First-principles data

compound & space group & system & method & remark & result \\
\hline
MgY$_{3}$ & No. 221 & - & AM05 & - & density of states within about 0.2 eV of the Fermi level 1.671 states/eV per atom; mean Fermi velocity 2.090 10⁵ m/s \\
InCu$_{2}$Rh & No. 123 & -1.2% uniaxial strain along [001] & r2SCAN & without LO-TO splitting & top optical phonon 225 cm⁻¹ \\
Hg$_{4}$BeSSe$_{4}$ & No. 160 & - & HSE06 & - & calculated band gap 0.33 eV \\
WLaO$_{4}$ & No. 65 & - & PBEsol & - & density 7.518 g/cm³; mean distance to the nearest neighbour 2.021 Å; lattice constant a 7.141 Å; lattice constant b 7.145 Å; lattice constant c 3.348 Å; mean distance from the La site to its 6 nearest neighbours 2.381 Å \\
Ge$_{4}$S$_{7}$O & No. 1 & - & MACE-MPA-0 (machine-learned potential) & - & energy of formation -0.42 eV per atom \\
In$_{2}$AuPd & No. 225 & - & PET-OMat-S (machine-learned potential) & - & shear modulus (Hill average) 10.21 GPa; Young's modulus (Hill average) 29.64 GPa; elastic constant C11 119.9 GPa; elastic constant C12 93.59 GPa; elastic constant C44 8.61 GPa; Poisson's ratio (Hill average) 0.452 \\
CaCoMnGe2 & I-4m2 & - & PET-OMat-S (machine-learned potential) & - & bulk modulus 86 GPa \\
Mg2Cd2Se3S & Imm2 & - & PBEsol & - & energy of formation -0.89 eV per atom \\